DD-r²SCAN run on α-quartz SiO₂ in P3₂21, no. 154, pair made of a gallium-on-silicon substitution and potassium at an interstitial site, lowest-energy structure taken separately for each charge (remark: depends on the cell's size; not checked against measurements) finished: rate of change with pressure of ET − EV for the (+1/0) level = 27 meV/GPa, pressure coefficient of the energy separation from the (+1/0) level up to the CBM = 102 meV/GPa
HSE06 run on In1 P1, pair made of a nitrogen-on-phosphorus substitution and a phosphorus monovacancy, lowest-energy structure taken separately for each charge (remark: an unsure charge correction) finished: rate of change with pressure of ET − EV for the (+3/+1) level = -110 meV/GPa, pressure coefficient of the energy separation from the (+3/+1) level up to the CBM = 198 meV/GPa